thermal ALD of TiSi2 on Si-terminated C49-TiSi2(021) (axes a < c < b) from Ti(CH3)2Cp2, then SiH4, then H2, doses: 10 Pa for 2 s then 100 Pa for 10 s then 100 Pa for 10 s, with 5 s purges by a mean-field microkinetic model on r²SCAN+rVV10//rev-vdW-DF2 (worse than guessing on published processes) (remark: this model missed its lab check; the model has no sink for the precursor's carbon, so any that stays limits growth; no growth of TiSi2, with solid SiC favoured; that may be false, as this functional puts deposition too far uphill) -> net Si growth per cycle (400 °C) 0.00 atoms/nm², net Ti growth per cycle (400 °C) 0.00 atoms/nm²
thermal AB-cycle ALD of Ti5Si3 (A = Ti(CH3)Cl3, B = SiH3Cl) on Si/Ti-terminated Ti5Si3(0001), doses: 10 Pa for 2 s then 100 Pa for 10 s, with 5 s purges by a mean-field microkinetic model on rev-vdW-DF2 (worse than guessing on published processes) (remark: this model missed its lab check; growth from the precursor alone may be false; the model has no sink for the precursor's carbon, so any that stays limits growth; saturation is unsure, as dense layers rebuild the surface; no growth of Ti5Si3, with solid TiC favoured; that may be false, as this functional puts deposition too far uphill) -> net Si growth per cycle (100 °C) 0.0099 atoms/nm², net Ti growth per cycle (100 °C) 0.00 atoms/nm²